Calculated properties

We ran r²SCAN on the 193Ir Mössbauer spectrum of Sc2CoIr5B2 (P4/mbm) and found that its mean isomer shift δ with respect to metallic iridium is 0.06 mm/s. We ran r²SCAN on the 193Ir Mössbauer parameters of Sr$_{2}$MgIr$_{3}$Sn$_{4}$ (P$\bar{4}$m2) and found that its mean isomer shift δ with respect to metallic iridium is 0.07 mm/s.